Computed values

| formula | functional | remark | result |
|---|---|---|---|
| the gas-phase dissociative ionization e⁻ + MgF(OH) → Mg(OH) + F⁺ + 2 e⁻ | r2SCAN-D4//ωB97X-D3(BJ) | not checked against measurements | 0 K thermochemical limit for the reaction 23.43 eV |
| lone Cu adatom on the Ag-alloyed W(110) surface, with Ag in 25% of top-layer sites | transition-state theory on PBEsol with r2SCAN+rVV10's prefactor | not checked against measurements; the added element's arrangement is assumed; the prefactor is assumed, and may be tenfold off | Γex per path for adatom exchange with a surface atom at 25 °C 3000 s⁻¹; Γex per path for adatom exchange with a surface atom at 100 °C 180000 s⁻¹; Γex per path for adatom exchange with a surface atom at 250 °C 1.9e+07 s⁻¹; Γex per path for adatom exchange with a surface atom at 400 °C 2.6e+08 s⁻¹ |